{"compound": "melt-quenched amorphous (ZnO)0.558(Ga2O3)0.212(SnO2)0.23", "method": "r²SCAN+rVV10", "remark": "a learned potential made the glass; this method failed its lab check; its conductivities tend to be low", "Allen-Feldman thermal conductivity (600 K) [W/(m K)]": 0.938}
{"compound": "melt-quenched amorphous (SiO2)0.93(K2O)0.07", "method": "r²SCAN+rVV10", "remark": "a learned potential made the glass", "mean Born charge (K) [e]": 1.17, "mean Born charge (O) [e]": -1.59, "mean Born charge (Si) [e]": 3.13}
{"compound": "melt-quenched amorphous Mg0.57Si0.36Ti0.07O1.226N0.136", "method": "DFT-HSE06", "remark": "a learned potential made the glass", "calculated gap with tail states [eV]": 4.260}
{"compound": "melt-quenched amorphous Si70B13C17 (at.%, 2.531 g/cm3)", "method": "r²SCAN+rVV10", "remark": "a learned potential made the glass", "harmonic heat capacity (500 K) [J/(g K)]": 0.937, "harmonic heat capacity (600 K) [J/(g K)]": 0.975}
{"compound": "melt-quenched amorphous Si0.53Mg0.47O0.749N0.521", "method": "r²SCAN+rVV10", "remark": "a learned potential made the glass", "electronic dielectric constant": 3.17, "static dielectric constant": 8.85}
{"compound": "melt-quenched amorphous La40O60 (at.%)", "system": "Fe_La center, mean across sites", "method": "DFT-HSE06", "remark": "this method failed its lab check; a learned potential made the glass", "transition level above valence band (+1/0) [eV]": 0.92, "transition level below conduction band (+1/0) [eV]": 3.86, "transition level above valence band (0/-1) [eV]": 2.90, "transition level below conduction band (0/-1) [eV]": 1.88, "transition level above valence band (-1/-2) [eV]": 4.10, "transition level below conduction band (-1/-2) [eV]": 0.67}
{"compound": "melt-quenched amorphous Si0.95Al0.05O1.05N0.617", "method": "r²SCAN+rVV10", "remark": "a learned potential made the glass", "electronic dielectric constant": 2.77, "static dielectric constant": 5.33}
{"compound": "amorphous Hf80Al20 oxide", "method": "r²SCAN+rVV10", "remark": "a learned potential made the glass; this method failed its lab check; its conductivities tend to be low", "Allen-Feldman thermal conductivity at 300 K [W/(m K)]": 0.852, "thermal diffusivity at 300 K [mm²/s]": 0.334}